{"compound": "Zr(NMe2)4 adsorbed on fluorinated monoclinic ZrO2(-111), with 18.0 F per nm²", "system": "adsorbed as the whole molecule, 0.75 per square nanometre", "method": "r²SCAN+rVV10", "remark": "the surface is metastable, as it has a lower form; a bond of the surface opens", "shortest bond from adsorbate Zr to surface F [Å]": 2.25, "shortest bond from adsorbate N to surface Zr [Å]": 2.21, "largest change in Zr-N bond length on adsorption [Å]": 0.361, "largest change in C-N bond length on adsorption [Å]": 0.039, "largest change in C-H bond length on adsorption [Å]": -0.011}